ScInSi2O7 [C2/m, no. 12] by r²SCAN+rVV10 (remark: doubtful: it includes the strain energy of another functional's geometry) -> heat of formation -3.1 eV/atom
MgPbF6 (magnesium lead fluoride) [P4/mmm, no. 123] by LDA+U -> theoretical energy gap 0.0 eV
La2NAs [P3m1, no. 156] by DFT (LDA) -> hole conductivity effective mass (directional harmonic mean) 0.786 m₀
InGa3As4 (indium gallium arsenide) [Cm, no. 8], +1.6% biaxial strain parallel to (100) by DFT-PBE -> cell volume per atom 26 Å^3/atom